Calculated properties

Calculations on tetragonal (P42/nmc) Hf0.5Zr0.5O2 with Lu on 6.25% of the cation sites and compensating vacancies on 1.56% of the O sites (clamped to the polar phase's (111) plane at 0% biaxial strain, in its own lowest orientation, one quasi-random Hf15Zr15Lu2O63 cell) with r2SCAN (remark: the same calculation in r2SCAN+rVV10 missed its lab check) yield a mean static permittivity (at fixed strain) of 48.0, a static permittivity normal to the film (at fixed strain, with its fourfold axis at about 55° to the film's normal) of 44.7, a lowest principal static permittivity (at fixed strain) of 19.8, a middle principal static permittivity (at fixed strain) of 59.8 and a highest principal static permittivity (at fixed strain) of 64.4.

Calculations on Sr incorporated on the Hf sublattice in HfO$_2$ (Pca2$_1$) (Δμ$_i$ = 0 for all elements, relative to the elemental phases) with HSE06 (remark: a hybrid suits this metal reservoir poorly; not checked against measurements) yield a formation energy with Fermi level in mid gap of 4.19 eV, a most stable charge with Fermi level in mid gap of -2 e, a formation energy with Fermi level at valence band top (charge +2) of 6.66 eV, a formation energy with Fermi level at valence band top (charge -1) of 9.20 eV and a formation energy with Fermi level at valence band top (charge -2) of 10.26 eV.

With r2SCAN+rVV10, we obtain for NMe3 adsorbed on amorphous Si2N2O with 1.7 NH2, 3.4 OH and 3.4 NH per nm² (coverage 0.85 per nm², intact) (remark: one small patch, and a learned potential made the glass; the surface is metastable, as it has a lower form) a net Bader charge on the adsorbate of 0.09 e and a vacuum level shift on adsorption of -0.70 eV.

Calculations on surface decomposition of SiH$_3$I* to SiH$_3$* + I* on the Si termination of NiSi$_2$(111) with optB88-vdW//rev-vdW-DF2 (remark: the same calculation in rev-vdW-DF2 missed its lab check) yield an activation barrier from the adsorbed reactant of 0.37 eV and an energy of the transition state relative to the gas-phase reactant of -0.10 eV.

Calculations on gaseous SiCl2I⁺ (singlet, cation of: dichloroiodosilyl radical) with ωB97X-D3(BJ) yield a zero-point energy of 0.142 eV.

Calculations on the reaction Ru(C6H6)(chd) → C12H13Ru* + H* (by C-H scission; Ru(C6H6)(chd) = (benzene)(1,3-cyclohexadiene)ruthenium) on bare molybdenum(110) (1.12 nm² surface unit cell) with RPBE//r2SCAN+rVV10 (remark: r2SCAN+rVV10 missed its lab check on barriers) yield a transition-state energy (relative to the separated reactants) of -0.39 eV.

With HSE06, we obtain for Ge incorporated on the Ti sublattice in anatase TiO$_2$ (I4$_1$/amd) (ground-state structure at each charge state q) (remark: not checked against measurements) a relaxation volume (charge 0) of -2.3 Å³, a slope of the formation energy with tensile biaxial strain in the (001) plane (charge 0) of 37 meV/% and a slope of the formation energy with tensile strain under uniaxial stress along [100] (charge 0) of 15 meV/%.

Calculations on the gas-phase ion-pair formation e⁻ + AlH2(NEtMe2) → AlH(NEtMe2)⁺ + H⁻ + e⁻ with PBE0-D3(BJ)//ωB97X-D3(BJ) (remark: not checked against measurements) yield a thermochemical threshold energy at 0 K of 7.92 eV.

Calculations on aqueous [RuO2F(OH)2]⁻ (trigonal bipyramidal, singlet) with ωB97M-V/SMD//B3LYP-D4 with no outer waters (remark: a closed shell was kept, though an open one is lower) yield a HOMO energy of -9.733 eV, a LUMO energy (may be a diffuse state) of -1.597 eV, a continuum solvation energy of -256.0 kJ/mol and a dipole moment (about the center of mass) of 3.34 D.

With B2GP-PLYP-D3(BJ)//ωB97X-D3(BJ), we obtain for dissociative electron capture by NiBr(NH$_2$) in the gas phase giving NiBr + NH$_2$⁻ (remark: not checked against measurements) a thermochemical threshold energy at 0 K of 1.85 eV.

With PBEsol, we obtain for an interstitial In atom in HfZrO$_4$ (Pc) (atomically ordered alloy, minimum-energy site along the migration pathway) (remark: a rival form or path lies close; not checked against measurements) a lowest principal value of the elastic dipole (positive if it expands the crystal) (charge +1, Fermi level at the valence band top) of 18.3 eV, a middle principal value of the elastic dipole (positive if it expands the crystal) (charge +1, Fermi level at the valence band top) of 27.0 eV and a highest principal value of the elastic dipole (positive if it expands the crystal) (charge +1, Fermi level at the valence band top) of 31.4 eV.

Calculations on a Zn atom (bonded to 3 O; 3.14 Å from the defect) at an O vacancy (charge +2; the missing O was bonded to 2 Ga and 1 Zn; nearest metals Zn at 2.8 Å, Ga at 3.0 Å, Ga at 3.1 Å, Ga at 3.1 Å and Zn at 3.1 Å) in a-InGaZnO$_4$ at a low density of 5.24 g/cm³ with LAK on r2SCAN geometries (remark: such values missed their lab check; a learned potential made the glass; includes a lasting rearrangement of the glass) yield a quadrupole coupling C_Q of ⁶⁷Zn of 45.4 MHz.

Calculations on the recoil ejection of SiF3 from the surface of initially bare Si(100), with buckled dimers (p(2×2)), then modified (added HF: 6.8 per nm²) (kick along the outward normal to the group SiF3 as a whole, which has 1 Si-Si bond to the surface and whose Si lies 1.17 Å below the highest atom, 1.18 nm² cell at 0 K) with r2SCAN (remark: Bader's method divides the host's own bonds unreliably) yield a Bader charge of the kicked Si (before the kick) of 2.13 e and a mean Bader charge of the Si bonded to it (before the kick) of 0.15 e.

With ωB97M-V//ωB97X-D3(BJ), we obtain for the gas-phase bond fission of MoBr₂(CO)₄ yielding MoBr(CO)₄ + Br (remark: not checked against measurements) a bond dissociation energy at 0 K of 2.65 eV.

Calculations on Al incorporated on the N sublattice in MoN (Pnma) (Δμ$_i$ ≤ 0 and vacancy E$_f$ ≥ 0 as the only bounds on the rich limits, no limits from other compounds) with r2SCAN (remark: not checked against measurements; the perfect host can distort, which makes this less sure) yield a solution energy (Mo-rich, Al from bulk Al) of 5.43 eV and a solution energy (N-rich, Al from bulk Al) of 6.45 eV.

With r2SCAN+rVV10, we obtain for an in-layer tungsten interstitial in freestanding single-layer 2H-WS$_2$ biaxially stretched by 2% (remark: the same atoms are lower as another defect; not checked against measurements) a formation energy when neutral (from bcc W) of 5.07 eV, a formation energy when neutral (W-rich) of 5.07 eV and a formation energy when neutral (S-rich) of 7.58 eV.